DFT results

crystal; symmetry; method; mean interlayer spacing ⟨d⟩ [angstrom]
Mo₃ReS₈; Pm; PBE+D3(BJ); 5.995
TlGa₃Ge₄Te₄; Cm; PBE+D3(BJ); 11.67
Cd₂SbPS₆; Cm; PBE+D3(BJ); 6.511
PtPdS₄; P2/m; PBE+D3(BJ); 4.553
In₆Se₅S; Cm; PBE+D3(BJ); 8.269
TiSnSSe3; Pm; PBE+D3(BJ); 5.867
WReS3Te; P21/m; r2SCAN+rVV10; 6.593
Mg2ZnCl6; C2/m; PBE+D3(BJ); 5.847